Computed values

ordered Cd0.75Zn0.25S (space group No. 160), Hg_Zn, on 1 of 4 sublattice sites
functional: r2SCAN+SOC
ΔE_sub: 1.23 eV

TiHf5NbC7 (space group No. 8), N_C (site 2 of 7), on 1 of 21 sublattice sites
functional: HSE06
ΔE_sub: -1.92 eV